DFT results

1. (010)-oriented NiCuAl surface (Cmcm, no. 63), 17.6 Å film: HSEsol (remark: doubtful: it includes the strain energy of another functional's geometry) surface energy γ 2.24 J/m²